Computed values

r2SCAN meta-GGA predicts that interstitial O near the interface of Al2O3 on cation-terminated In0.5Ga0.5As(001) (0.7 Å into the In0.5Ga0.5As from interface 2, the lower cation-terminated (001) face of In0.5Ga0.5As against Al2O3, bonded to 1 As + 1 In at charge +2, bonded to 1 Al + 1 Ga + 1 In at charge -2) (remark: one site in one model; one charge is only metastable; includes a wider rearrangement of the stack; the defect moves or rebonds away from this site; not converged with the cell's size; a charge may be bound only by the small cell; its depth differs with its charge; the same calculation in HSE06 missed its lab check) has a trap energy ET − EV for the -1/-2 transition, with respect to the In0.5Ga0.5As valence band of -0.15 eV.